Computed values

* surface reaction Me-amd(ads) + N2H4(ads) → HMe-amd(ads) + NH2NH(ads) on Rh(111), HMe-amd: N,N'-dimethylacetamidine, Me-amd: N,N'-dimethylacetamidinate: r2SCAN+rVV10//rev-vdW-DF2 (remark: the same calculation in rev-vdW-DF2 missed its lab check; the slab's lower magnetic state isn't used) barrier height from the separately adsorbed reactants 0.48 eV